Simulation summary

baddeleyite-type HfO2, pair made of La replacing Hf and W replacing Hf, charge -2, spin 3/2, about C1 symmetry, nucleus: W with 6 O at 2.03 to 2.20 Å, part of the defect and with the most spin by hybrid DFT (HSE06) (remark: transition-metal guests' couplings missed their lab check; much of the isotropic part may be the PAW potential's error; the PAW potential made test molecules' isotropic parts too large; the orbital term is left out, and may be large; the isotropic part lacks core polarization; in a test radical the isotropic part was over 25% off the all-electron value) -> ¹⁸³W isotropic hyperfine coupling constant -171 MHz